MgHgZn2Te2Se2 (space group P1) by DD-RSH-CAM → calculated band-gap energy 2.01 eV
MgZnMo2As4 (space group P-3m1) by LAK → calculated band-gap energy 0.00 eV
tetragonal FeNi$_5$ (space group #123) by AM05 → calculated band-gap energy 0.00 eV
cubic Cr$_3$Si (space group #223) by DFT-HSE06 → calculated band-gap energy 0.00 eV [experiment: band gap = 0 eV (A15, metallic, no gap)]
rhombohedral Pb$_2$CGe (space group #160) by r2SCAN+rVV10 → calculated band-gap energy 0.00 eV
monoclinic Sn$_2$Si$_4$GeC (space group #6), external pressure of 3 GPa by DFT-r2SCAN → calculated band-gap energy 0.00 eV
monoclinic Cu$_2$ZnGeTe$_3$Se (space group #8), Cm site ordering, fraction of unlike pairs = 50% by HSE12s → calculated band-gap energy 0.43 eV
orthorhombic In$_2$O$_3$ (space group #36), (001) plane strained biaxially by +3%, remaining dimensions unchanged by HSEsol → calculated band-gap energy 2.34 eV [experiment: unstrained In2O3 (bixbyite): band gap = 2.7 eV (approximate, at zone centre, ARPES)]